DFT results

Ni3O2 (space group Cmcm, no. 63) by SOGGA (remark: doubtful) → average volume per atom 10 A^3/atom
Nb2V3Mo2 (space group R-3m) by MACE-MPA-0 (machine-learned potential) → average volume per atom 15 A^3/atom